Mg2LaCu2 (space group I4/mmm), on the lattice of Mg2LaPt2 by vdW-DF-cx => D(E) averaged from about 0.2 eV below to about 0.2 eV above EF 0.639 states/eV per atom
SrAgCu₂ (space group R3̄m, no. 166) by r²SCAN+SOC => D(E) averaged from about 0.2 eV below to about 0.2 eV above EF 0.369 states/eV per atom, average Fermi velocity 7.366 10⁵ m/s
Ta₂Ti₂VN₅ (space group P6̄m2, no. 187) by DFT-HSE06 => D(E) averaged from about 0.2 eV below to about 0.2 eV above EF 0.362 states/eV per atom
VNi5 (space group C2/m), +0.5% uniaxial strain along [001] by OFR2 => D(E) averaged from about 0.2 eV below to about 0.2 eV above EF 1.040 states/eV per atom
TiIr₂ (space group Cmmm, no. 65) by OFR2 => D(E) averaged from about 0.2 eV below to about 0.2 eV above EF 0.608 states/eV per atom
HfNbGe₂ (space group R3̄m, no. 166) by DFT-r2SCAN => D(E) averaged from about 0.2 eV below to about 0.2 eV above EF 0.536 states/eV per atom, average Fermi velocity 4.201 10⁵ m/s, orientationally averaged unscreened plasma frequency 3.932 eV, ħω_p,ab 4.056 eV, Drude ħω_p (c-axis component) 3.670 eV, (ρλ)_avg over directions 15.62 10⁻¹⁶ Ω m²
TiZrW2Si2 (space group I4mm) by r²SCAN+SOC => D(E) averaged from about 0.2 eV below to about 0.2 eV above EF 0.439 states/eV per atom
Hf₂C (space group R3̄m, no. 166) by DFT-HSE06 => D(E) averaged from about 0.2 eV below to about 0.2 eV above EF 0.504 states/eV per atom, average Fermi velocity 4.414 10⁵ m/s
PtPd3 (space group Pmm2) by r²SCAN+SOC => D(E) averaged from about 0.2 eV below to about 0.2 eV above EF 1.862 states/eV per atom, average Fermi velocity 2.202 10⁵ m/s
Pt₂NiAl₃ (space group R3m, no. 160) by BLYP => D(E) averaged from about 0.2 eV below to about 0.2 eV above EF 0.465 states/eV per atom
rock-salt LaO (space group Fm-3m), +1.5% biaxial strain in the (001) plane by TM => D(E) averaged from about 0.2 eV below to about 0.2 eV above EF 0.508 states/eV per atom, average Fermi velocity 7.034 10⁵ m/s, E(ε) − E(0) 6.327 meV per atom, average in-plane stress (tensile positive) 4.061 GPa
GdIr (space group P6₃/mmc, no. 194) by HISS => D(E) averaged from about 0.2 eV below to about 0.2 eV above EF 0.304 states/eV per atom, spin polarization near EF 32.20 %, largest local spin magnetic moment μ_spin 7.068 μ_B
Nb₃B₄ (space group Immm, no. 71), strained +4.5% in shear between [010] and [001] by HISS => D(E) averaged from about 0.2 eV below to about 0.2 eV above EF 0.238 states/eV per atom, E(ε) − E(0) 17.35 meV per atom, τ_shear 12.13 GPa
Ba₂PdCuAl₆ (space group R3̄m, no. 166) by DFT-PBEsol => D(E) averaged from about 0.2 eV below to about 0.2 eV above EF 0.309 states/eV per atom, isotropic shear modulus μ (Hill approximation) 39.44 GPa, VRH Young's modulus 98.24 GPa, elastic tensor component C11 130.3 GPa, elastic tensor component C12 40.54 GPa, elastic tensor component C13 31.62 GPa
YNi₄Al (space group Cmmm, no. 65) by r²SCAN+rVV10 => D(E) averaged from about 0.2 eV below to about 0.2 eV above EF 0.523 states/eV per atom
CaAgIn (space group I4/mmm, no. 139), in the CaMgIn lattice by WC => D(E) averaged from about 0.2 eV below to about 0.2 eV above EF 0.611 states/eV per atom